DFT results

With PET-OMat-S (machine-learned potential), we obtain for a cobalt dopant on a silicon site in Al₃Fe₂Si in No. 227 (site fraction 1/4) a substitutional energy of 0.97 eV.
With mBEEF, we obtain for Cl₂HRb₃ in No. 164 (remark: doubtful) a harmonic mean of the directional hole effective masses of 7.635 m_e.
With MACE-MPA-0 (machine-learned potential), we obtain for a neutral copper interstitial defect in O₆RuY₃ in No. 148 (40-atom supercell, referenced to the pure elements) (remark: doubtful: it relaxed to a cell whose proportions differ from the given one's by over 8%) a defect formation energy of 2.52 eV.
Calculations on an atomically thin sheet of At₂Cd in No. 166 (4-layer stack) with MGGAC yield a calculated VBM–CBM gap of 2.57 eV.
With DFT-r2SCAN, we obtain for AsSbSnZn in No. 24 an E_f of -0.16 eV per atom.
Calculations on a sulfur dopant on an oxygen site (next to 6 Ba) in Ba₃NiO₄ in No. 167 (site fraction 1/16) with DFT-r2SCAN yield a calculated maximum gap around the Fermi energy of 1.294 eV and a calculated energy separation between the highest filled and lowest empty states of 1.294 eV.
Calculations on BaRuP in P4/nmm with DFT-HSE06 yield a volume of 27.1 A^3/atom.
With DFT-PBEsol, we obtain for Ba₂N₃P (110) in No. 63 (10.9 Å thick) a calculated VBM–CBM gap of 0.95 eV.